Crystal; System; Theory; Remark; Result
a-HfO2 with an OH site density of 6.7 sites/nm²; "reaction Hf(NMe2)4 → HfC8H24N4(H)* (in which the surface's O-H bond parts, with what it took from the surface in brackets; Hf(NMe2)4 = tetrakis(dimethylamido)hafnium) at a full inhibitor layer of isopropanol (bound by iPrOH + OH* → C3H7O* + H2O; 5.0 per nm²), 1.19 nm² cell, gas at 10 Pa"; transition-state theory on rev-vdW-DF2//r2SCAN+rVV10; "not checked against measurements; a product has no bond to the surface, and might desorb; one patch of a glass that a learned potential made; the product can fall back, so it assumes a further step that takes 1 s; with estimated vibrations"; "base-10 logarithm of the per-site net rate in s⁻¹ at 150 °C, assuming no competing reactions -30.4; base-10 logarithm of the per-site net rate in s⁻¹ at 250 °C, assuming no competing reactions -28.6; base-10 logarithm of the per-site net rate in s⁻¹ at 350 °C, assuming no competing reactions -27.3"
a-SiO2 with an OH site density of 4.1 sites/nm²; "reaction RuCpEt(CO)2 → Ru(C5H5)Et(CO)* + CO (RuCpEt(CO)2 = dicarbonyl(cyclopentadienyl)(ethyl)ruthenium) at a full inhibitor layer of bis(dimethylamino)dimethylsilane (bound by SiMe2(NMe2)2 + H* → SiC4H12N* + C2H7N; 2.1 per nm²), 1.45 nm² cell, gas at 10 Pa"; transition-state theory on r2SCAN+rVV10; "not checked against measurements; from a constrained structure, not a true saddle; one patch of a glass that a learned potential made; the slab has a lower form; with estimated vibrations"; "base-10 logarithm of the per-site net rate in s⁻¹ at 150 °C, assuming no competing reactions -25.8; base-10 logarithm of the per-site net rate in s⁻¹ at 250 °C, assuming no competing reactions -21.1; base-10 logarithm of the per-site net rate in s⁻¹ at 350 °C, assuming no competing reactions -17.8"
clean (110) surface of tungsten; "reaction [C4H9S]* + HfCpCl3 → Cl* + [C4H9S]Hf(C5H5)Cl2 (HfCpCl3 = trichloro(cyclopentadienyl)hafnium) at a full inhibitor layer of butanethiol (bound by BuSH → C4H9S* + ½ H2; 6.1 per nm²), less one molecule per cell,, 1.48 nm² cell, gas at 10 Pa"; transition-state theory on rev-vdW-DF2//r2SCAN+rVV10; "not checked against measurements; from a constrained structure, not a true saddle; the reference layer relaxed to a lower form; the separated products may be too high; with estimated vibrations"; "base-10 logarithm of the per-site net rate in s⁻¹ at 150 °C, assuming no competing reactions -19.8; base-10 logarithm of the per-site net rate in s⁻¹ at 250 °C, assuming no competing reactions -16.3; base-10 logarithm of the per-site net rate in s⁻¹ at 350 °C, assuming no competing reactions -14.0"
TiN(100) (clean surface); "reaction C2H2N3* + H2 → triazole + H* at a full inhibitor layer of 1,2,4-triazole (bound by triazole → C2H2N3* + ½ H2; 5.6 per nm²), 1.78 nm² cell, gas at 10 Pa"; transition-state theory on rev-vdW-DF2//r2SCAN+rVV10; "r2SCAN+rVV10 missed its lab check on layers' densities and losses; a higher saddle may lie on the way; the loss may only thin the layer; the top comes before the co-reactant splits"; "base-10 logarithm of the per-site net rate in s⁻¹ at 150 °C, assuming no competing reactions -14.4; base-10 logarithm of the per-site net rate in s⁻¹ at 250 °C, assuming no competing reactions -10.1; base-10 logarithm of the per-site net rate in s⁻¹ at 350 °C, assuming no competing reactions -7.3; base-10 logarithm of the per-site net rate in s⁻¹ at 450 °C, assuming no competing reactions -5.4"
bare Cu(111); "reaction [C8H20NSi]* + Ru(EtCp)2 → EtCp* + [C8H20NSi]Ru(EtCp)* (Ru(EtCp)2 = bis(ethylcyclopentadienyl)ruthenium) at a full inhibitor layer of butyl(dimethylamino)dimethylsilane (bound by SiMe2(nBu)(NMe2) → SiC8H20N* + ½ H2; 1.3 per nm²), less one molecule per cell,, 1.48 nm² cell, gas at 10 Pa"; transition-state theory on rev-vdW-DF2//r2SCAN+rVV10; "not checked against measurements; from a constrained structure, not a true saddle; the final products' energy is unknown; with estimated vibrations"; "base-10 logarithm of the per-site net rate in s⁻¹ at 150 °C, assuming no competing reactions -43.9; base-10 logarithm of the per-site net rate in s⁻¹ at 250 °C, assuming no competing reactions -35.6; base-10 logarithm of the per-site net rate in s⁻¹ at 350 °C, assuming no competing reactions -30.0"